First-principles data

Pd3In (Pm-3m), As substituting for In, 1 in 8 by TM => DOS within ~0.4 eV of E$_{F}$ 0.738 states/eV per atom
intermetallic YZrCo$_{2}$ (#123) by PBEsol => DOS within ~0.4 eV of E$_{F}$ 0.835 states/eV per atom, electron spin polarization in an energy window around E$_{F}$ -4.21 %, largest single-site spin moment (m$_{max}$) 0.514 μ_B